At the DFT (r2SCAN) level, tetragonal VTiN2 in P4/mmm, #123 shows an average Bader charge of Ti of 1.91 e, an average Bader charge of V of 1.63 e and an average Bader charge of N of -1.77 e. At the DFT (r2SCAN) level, orthorhombic Ga2RhLaSi in Imm2, #44 shows a 450 nm reflectance of 51 %, a 550 nm reflectance of 55 %, a 633 nm reflectance of 51 % and a 650 nm reflectance of 50 %. At the DFT (r2SCAN) level, monoclinic Cr7Se8 in C2/m, #12 shows a position of the reflectivity dip of 520 nm and a reflectance at the dip of 19 %. According to r²SCAN+U, MgNi2WO6 in R3 has an E_form of -1.99 eV atom⁻¹. At the GW (G0W0 from r²SCAN) level, monoclinic ZrAg3F7 in Cm, #8 shows a computed minimum direct energy gap of 4.48 eV, a quasiparticle renormalization factor Z at the VBM of 0.76, a quasiparticle residue at the bottom of the conduction band of 0.83, a computed E_g (with SOC) of 4.38 eV and a computed direct band gap with SOC of 4.41 eV. According to DFT (r2SCAN), rhombohedral Cu3BiSe3 in R-3, #148 has a computed direct band gap with SOC of 0.39 eV. According to DFT (r2SCAN), triclinic Rb2U3O14Se2 in P-1, #2 has an energy above the convex hull of 0.0 meV/atom, a cohesive energy of 5.49 eV atom⁻¹, a density of 5.40 g/cc and an E_form (SOC) of -2.521 eV atom⁻¹. At the r²SCAN+U level, orthorhombic Fe4Co4Sr8O23 in Imm2, #44 shows a minimum Co–O interatomic distance of 1.83 Å, a minimum Fe–O interatomic distance of 1.89 Å and a minimum Sr–O interatomic distance of 2.60 Å.